GaAlAs2 (P-4m2) with a substitutional Zn concentration of 3.4×10²⁰/cm³ (3.12% of Ga lattice sites), atomically ordered alloy, neutral dopants on a regular lattice, r2SCAN cell of the dopant-free crystal, SOC off | TASK on r2SCAN geometries (remark: not checked against measurements) | distance of E_F below the VB edge (undoped host, equal number of holes, jellium countercharge): 0.126 eV
initially bare Al(110), then modified (added Br: 6.7 per nm²), recoil ejection of AlBr from the surface, kick along the outward normal to the group AlBr as a whole with ligands that it shared with its neighbours, which has 7 Al-Al, 1 Al-Br and 1 Br-Al bonds to the surface and whose Al lies 2.24 Å below the highest atom, 0.90 nm² cell at 0 K | PBEsol on r2SCAN geometries (remark: the same calculation in r2SCAN missed its lab check on differences between elements' cohesive energies) | E_removal (neutral AlBr to infinite separation, unrelaxed): 3.07 eV
gaseous GaMe2, name: dimethylgallium | G0W0@ωB97X-D3(BJ)//ωB97X-D3(BJ) (remark: not checked against measurements) | IE of occupied level 1, numbered from the top with degenerate levels merged: 7.1 eV | IE of occupied level 2, numbered from the top with degenerate levels merged: 9.6 eV | IE of occupied level 3, numbered from the top with degenerate levels merged: 10.2 eV | IE of occupied level 4, numbered from the top with degenerate levels merged: 12.9 eV | IE of occupied level 5, numbered from the top with degenerate levels merged: 13.9 eV | IE of occupied level 6, numbered from the top with degenerate levels merged: 14.1 eV
unmodified TiN (100) surface, ordered monolayer of the alkyne C8H6 (R-C≡CH → RCC* + ½ H2, R = phenyl), 1-molecule cell, 3.74 molecules/nm² | rev-vdW-DF2 (remark: this kind of calculation missed its lab check) | monolayer thickness d between the uppermost atoms of the uncoated substrate and of the molecules, neglecting H: 5.8 Å
a-HfO2/a-SiO2 stack, Si atom (bonded to 1 H at 1.45 Å and 3 O at 1.63 to 1.64 Å; bonded to the added H; 0.6 Å into the amorphous SiO2 from the interface) at interstitial H (charge -1; 1.5 Å into the amorphous SiO2 from the interface) in a stack | HSE06 ΔSCF (remark: atoms' shifts narrowly missed their lab check; one small model of the interface; the frozen core made Si's shifts 12% too large in test molecules) | Si 2p chemical shift from the average binding energy in the bulk-like region of the amorphous SiO2 in the absence of the defect: -1.66 eV
non-crystalline Ga-Zn oxide of metal composition Ga:Zn = 1:5, O atom (neighbours Zn at 1.92 Å (which has 4 O), Zn at 1.94 Å (4 O), Zn at 1.99 Å (4 O), Zn at 2.03 Å (4 O)), pristine, quenched model 6 | r2SCAN ΔSCF (remark: not checked against measurements; a learned potential made the glass) | O 1s chemical shift in binding energy, referenced to the average of all O sites in the defect-free film: 0.40 eV
C on O's site with added H near the interface of amorphous SiO2 on amorphous InGaZnO4, 6.7 Å into the amorphous InGaZnO4 from interface 2 | HSE06 (remark: one site in one model) | integrated spin density in charge state +3: 0.00 Bohr magnetons
monoclinic hafnia, pair made of an In dopant on a Hf site and a Si dopant on a Hf site, q = -1 | r2SCAN (remark: such values missed their lab check) | O 1s initial-state CLS (binding-energy scale, perfect-crystal reference) of one atom at a distance of 4.3 Å from the defect centre: -0.80 eV
Pt on Si's site with added H near the interface of Si4O5N2 on Si(001), 3.4 Å into the Si from interface 1 | r2SCAN (remark: one site in one model; this method missed its lab check) | equilibrium Pt-H bond length, charge state 0: 1.644 Å | platinum–hydrogen harmonic stretching wavenumber, charge state 0: 1909 cm⁻¹ | anharmonic Pt-H stretch vibration wavenumber, q = 0: 1845 cm⁻¹ | harmonic Pt-D bond-stretching wavenumber, charge state q = 0: 1354 cm⁻¹ | anharmonic ν(Pt-D), q = 0: 1321 cm⁻¹
Si0.5Ge0.5(100)-(2×1) slab with every dimer atom bonded to a single F, etch step (*Ge)(*Si)(*SiF)GeF + F(g) → (*Ge)(*Si)GeF2 + *SiF• (F• breaking the Ge-Si dimer bond, from the Ge side), at a site where one Ge atom starts bonded to F at 1.74, Si at 2.40, Si at 2.47, Ge at 2.44 Å, 1.22 nm² cell | r2SCAN+rVV10 (remark: its electronic state is in doubt; one random arrangement of the alloy; the saddle covers only a later part of the step) | ΔZPE from the path's initial state to the transition state: -0.01 eV | zero-point vibrational energy correction to the TS energy, with separated reactants as the zero of energy: 0.03 eV
hydroxylated ZnO (wurtzite) (0001), 5.6 bridging OH/nm^2, reaction O-H* + Ti(OiPr)4 → O-Ti(OiPr)3* + iPrOH (first ligand exchange), surface cell area 1.08 nm² | ωB97M-V//r2SCAN+rVV10 (remark: r2SCAN+rVV10 missed its lab check on barriers; crowded by its periodic images; the polar slab has an unscreened field) | forward reaction barrier from the adsorbed state: 0.89 eV | TS energy vs. separated reactants: -1.78 eV | reverse barrier from the adsorbed products: 0.29 eV
the gas-phase insertion TaH3Cp2 + SiHCl → TaH2(SiH2Cl)Cp2 | PW6B95-D3(BJ)//ωB97X-D3(BJ) (remark: the same calculation in ωB97M-V missed its lab check on activation energies) | enthalpy barrier at 298 K with respect to the free reactants on the singlet potential energy surface: -101.2 kJ mol⁻¹